Computed values

With PBEsol on HSE06 geometries, we obtain for the vacancy-vacancy pair (v$_\text{N}$–v$_\text{B}$) in c-boron nitride (charge +2, spin 1, about C3v symmetry, nucleus: B with 4 N at 1.56 to 1.57 Å, 2.9 Å from the atom with the most spin, mean of 6 alike) an isotropic hyperfine parameter a for ¹¹B of -0.92 MHz, an axial part b of the boron-11 hyperfine tensor (where A∥ = a + 2b) of 0.33 MHz, a ¹¹B quadrupolar coupling constant C$_{Q}$ of -0.08 MHz and a Voronoi spin population of the atom of -0.001 electrons.

With PBEsol on HSE06 geometries, we obtain for the Mg-B pair (Mg$_\text{Si}$–B$_\text{Si}$) in quartz (silicon(IV) oxide) (P3$_{2}$21) (charge -2, spin 1/2, about C1 symmetry, nucleus: B with 4 O at 1.44 to 1.47 Å, part of the defect, 1.47 Å from the atom with the most spin) an isotropic hyperfine parameter a for ¹¹B of -17.8 MHz, an axial part b of the boron-11 hyperfine tensor (where A∥ = a + 2b) of 3.17 MHz, a ¹¹B quadrupolar coupling constant C$_{Q}$ of -0.36 MHz and a Voronoi spin population of the atom of -0.010 electrons.

Calculations on B on C's site next to B on C's site in 4H-SiC (P63mc) (4H polytype, charge -1, spin 1/2, on the quasi-cubic site of C and the quasi-cubic site of C, about Cs symmetry, nucleus: B with 4 Si at 1.92 to 1.96 Å, part of the defect and with the most spin, mean of 2 alike) with PBEsol on HSE06 geometries yield an isotropic hyperfine parameter a for ¹¹B of 16.7 MHz, an axial part b of the boron-11 hyperfine tensor (where A∥ = a + 2b) of 14.0 MHz, a ¹¹B quadrupolar coupling constant C$_{Q}$ of 1.21 MHz and a Voronoi spin population of the atom of 0.200 electrons.

Calculations on the B-Al pair (B$_\text{Si}$–Al$_\text{Si}$) in diamond cubic elemental silicon (Fd$\bar{3}$m) (charge -1, spin 1/2, about C3v symmetry, nucleus: B with 3 Si at 2.04 Å and 1 Al at 2.28 Å, part of the defect and with the most spin) with DD-PBE0 on HSE06 geometries (remark: probably depends on the cell's size) yield an isotropic hyperfine parameter a for ¹¹B of 11.7 MHz, an axial part b of the boron-11 hyperfine tensor (where A∥ = a + 2b) of 11.5 MHz, a ¹¹B quadrupolar coupling constant C$_{Q}$ of 0.64 MHz and a Voronoi spin population of the atom of 0.185 electrons.

With DD-PBE0 on HSE06 geometries, we obtain for the vacancy-B pair (v$_\text{N}$–B$_\text{Si}$) in sinoite (disilicon dinitride oxide) (charge -1, spin 1/2, about C1 symmetry, nucleus: B with 1 O at 1.42 Å and 2 N at 1.50 to 1.54 Å, part of the defect and with the most spin) (remark: this charge is never the stable one) an isotropic hyperfine parameter a for ¹¹B of 73.9 MHz, an axial part b of the boron-11 hyperfine tensor (where A∥ = a + 2b) of 15.6 MHz, a ¹¹B quadrupolar coupling constant C$_{Q}$ of 1.94 MHz and a Voronoi spin population of the atom of 0.280 electrons.